Calculated properties

V2Ba3O7 (I4/mmm, tetragonal), (001)-oriented surface, top layer BaO, then VO2 / r²SCAN+U (remark: The ionisation energy lies outside the usual range, so it may be wrong) / half the trace of the surface stress tensor (tensile positive) 0.8 N/m
orthorhombic SnCa2, Fe_Ca defect, crystallographic site 4c, frac. coords. [0.16, 0.25, 0.57] / r²SCAN with HSE06 band edges / no. of unpaired e⁻ (charge 0) 4 / no. of unpaired e⁻ (charge -1) 3
TiBa2OF6 (Cc, monoclinic), H_i defect / HSE (remark: further charges may be stable) / charge-state transition level (+/0) referenced to the VBM 4.46 eV / donor ionization energy (+/0) 1.41 eV
C4H12CaO10 (P-1, triclinic), (001)-oriented surface, top layer half a layer of O, then 2 H / r²SCAN+rVV10 / calculated surface band gap 4.67 eV
CoNbAs (Pnma, orthorhombic), (001)-oriented surface, top layer Nb, then As / r²SCAN / surface relaxation Δz of the outer Nb atoms (relative to the slab center, outward positive) -0.18 Å
NpAsSe (P2_1/m, monoclinic), (001)-oriented surface, top layer Se, then Np / r²SCAN / E_surf 0.46 J m-2
Sc(TeO3)F (Pnna), interstitial O, in the growth that favours it most / r²SCAN with HSE06 band edges (remark: further charges may be stable) / formation energy for EF in the middle of the band gap 1.31 eV
ordered CdSe0.5S0.5 (P3m1, trigonal), F_Se defect / r²SCAN+rVV10 with HSE06 band edges / charge-state transition level (+/-) referenced to the VBM 1.58 eV / charge-state transition level (+/-) under the CBM 0.15 eV